Simulation summary

Task: estimate the rev-vdW-DF2 result for AlB4N3P2 [Cm].
Answer: ΔH<sub>f</sub> -0.5 eV per atom